At the rev-vdW-DF2 level, an ordered monolayer of the carboxylic acid C9H18O2 (R-COOH → RCOO* + H*, R = octyl, H* on a surface anion) on pristine (010) surface of β-Ga2O3 (Γ = 2.91 molecules nm⁻², 2/cell) (remark: this kind of calculation missed its lab check) shows a z_max(molecules) − z_max(uncoated surface), excluding H atoms of 7.5 Å.
At the rev-vdW-DF2 level, an ordered monolayer of the carboxylic acid C13H23F3O2 (R-COOH → RCOO* + ½ H2, R = 12,12,12-trifluorododecyl) on clean Al(111) single-crystal surface (Γ = 4.15 molecules nm⁻², 2/cell) (remark: this kind of calculation missed its lab check) shows a z_max(molecules) − z_max(uncoated surface), excluding H atoms of 15.3 Å.
At the rev-vdW-DF2 level, an ordered monolayer of the thiol C18H38S (R-SH → RS* + H*, R = octadecyl, H* on a surface anion) on clean h-La2O3(0001) surface (Γ = 4.99 molecules nm⁻², 2/cell) (remark: this kind of calculation missed its lab check; includes a rearrangement of the surface) shows a z_max(molecules) − z_max(uncoated surface), excluding H atoms of 20.0 Å.
According to rev-vdW-DF2, an ordered monolayer of the sulfonic acid C18H38O3S (R-SO3H → RSO3* + H*, R = octadecyl, H* on a surface anion) on bare (10-10)-oriented AlN surface (Γ = 4.32 molecules nm⁻², 2/cell) (remark: this kind of calculation missed its lab check) has a z_max(molecules) − z_max(uncoated surface), excluding H atoms of 20.2 Å.
According to rev-vdW-DF2, an ordered monolayer of the carboxylic acid C3H6O2 (R-COOH → RCOO* + ½ H2, R = ethyl) on clean Ta(110) single-crystal surface (Γ = 5.21 molecules nm⁻², 2/cell) (remark: this kind of calculation missed its lab check; a carboxylate has bent over, and binds through its carbon too) has a z_max(molecules) − z_max(uncoated surface), excluding H atoms of 4.4 Å.
At the rev-vdW-DF2 level, an ordered monolayer of the alcohol C12H26O (R-OH → RO* + ½ H2, R = dodecyl) on clean Pt(111) single-crystal surface (Γ = 4.28 molecules nm⁻², 2/cell) (remark: this kind of calculation missed its lab check) shows a z_max(molecules) − z_max(uncoated surface), excluding H atoms of 13.3 Å.
At the rev-vdW-DF2 level, an ordered monolayer of the carboxylic acid C13H26O2 (R-COOH → RCOO* + ½ H2, R = dodecyl) on clean Ti(0001) single-crystal surface (Γ = 4.49 molecules nm⁻², 1/cell) (remark: this kind of calculation missed its lab check; r2SCAN+rVV10's magnetism here may be an artefact; a carboxylate has bent over, and binds through its carbon too; without spin, though the layer may be magnetic) shows a z_max(molecules) − z_max(uncoated surface), excluding H atoms of 13.7 Å.
According to rev-vdW-DF2, an ordered monolayer of the carboxylic acid C7H6O2 (R-COOH → RCOO* + ½ H2, R = phenyl) on bare Cu(110) (4.46 molecules per nm², 2 per cell) (remark: this kind of calculation missed its lab check) has a z_max(molecules) − z_max(uncoated surface), excluding H atoms of 6.5 Å.
At the rev-vdW-DF2 level, an ordered monolayer of the carboxylic acid C7H5F9O2 (R-COOH → RCOO* + ½ H2, R = 1H,1H,2H,2H-perfluorohexyl) on clean Mo(110) single-crystal surface (Γ = 3.58 molecules nm⁻², 1/cell) (remark: this kind of calculation missed its lab check; a carboxylate has bent over, and binds through its carbon too) shows a z_max(molecules) − z_max(uncoated surface), excluding H atoms of 9.5 Å.
At the rev-vdW-DF2 level, an ordered monolayer of the amine C6H7N (R-NH2 → RNH2*, R = phenyl) on clean monoclinic ZrO2(001) (Γ = 2.48 molecules nm⁻², 2/cell) (remark: this kind of calculation missed its lab check; includes a rearrangement of the surface) shows a z_max(molecules) − z_max(uncoated surface), excluding H atoms of 4.3 Å.
At the rev-vdW-DF2 level, an ordered monolayer of C6H6O (R-OH → RO* + H*, R = phenyl, H* on a surface anion) on bare RuO2(110) (3.4 molecules per nm², 2 per cell) (remark: this kind of calculation missed its lab check; r2SCAN+rVV10's magnetism here may be an artefact; without spin, though the layer may be magnetic) shows a z_max(molecules) − z_max(uncoated surface), excluding H atoms of 3.6 Å.
According to rev-vdW-DF2, an ordered monolayer of the alcohol C12H26O (R-OH → RO* + H*, R = dodecyl, H* on a surface anion) on rutile SnO2, clean (110) surface (Γ = 4.66 molecules nm⁻², 2/cell) (remark: this kind of calculation missed its lab check; sensitive to the slab's thickness; protons moved, so the layer isn't quite the equation's product) has a z_max(molecules) − z_max(uncoated surface), excluding H atoms of 12.7 Å.